First-principles data

| Crystal | Space group | System | Method | Remark | Isotropic hyperfine parameter a(⁶⁹Ga) [MHz] | ⁶⁹Ga anisotropic hyperfine parameter b (A∥ = a + 2b) [MHz] |
|---|---|---|---|---|---|---|
| wurtzite gallium mononitride | - | As–F defect pair (As_N–Fᵢ), charge 0, spin 1/2, about Cs symmetry, nucleus: Ga with 3 N at 1.90 to 1.92 Å and 1 As at 2.31 Å, 2.31 Å from the atom with the most spin | DD-PBE0 on HSE06 geometries | this charge is never the stable one; the isotropic part lacks core polarization | 78.8 | 54.7 |
| β-gallium sesquioxide | No. 12 | Al–Ca defect pair (Al_Ga–Ca_Ga), charge +1, spin 1, on the Ga site with 6 O at a mean 2.00 Å and the Ga site with 6 O at a mean 2.00 Å, about C1 symmetry, nucleus: Ga with 4 O at 1.80 to 1.90 Å, 1.9 Å from the atom with the most spin | r2SCAN on HSE06 geometries | the isotropic part lacks core polarization; in a test radical the isotropic part was over 25% off the all-electron value | -38.6 | 0.82 |